| formula | case | theory | remark | reaction enthalpy at 298 K [kJ/mol] |
|---|---|---|---|---|
| the gas-phase reaction RuCp2 + SiH(OSiH3)3 → RuHCp + Si(OSiH3)3(cyclo[CHCHCHCHCH]) | second reactant: a molecular model of a hydride; surface modeled: silica | r²SCAN-D4//ωB97X-D3(BJ) | not checked against measurements | 329.2 |
| gas-phase reaction CH3Cl → CH3 + Cl | - | ωB97M-V//PBE0-D3(BJ) | - | 353.4 |
| gas-phase abstraction Co(tmeda)Cl2 + H → Co(CH3N(CH3)CH2CHN(CH3)CH3)Cl2 + H2 | tmeda: tetramethylethylenediamine | PBE0-D3(BJ)//ωB97X-D3(BJ) | the same calculation in ωB97M-V missed its lab check on transition metals' reaction enthalpies; spin-contaminated | -42.8 |
| homogeneous gas-phase protolytic reaction between TaBr$_5$ and HCOOH producing Ta(HCOO)Br$_4$ and HBr | - | PBE0-D3(BJ)//ωB97X-D3(BJ) | the same calculation in ωB97M-V missed its lab check on transition metals' reaction enthalpies | -10.3 |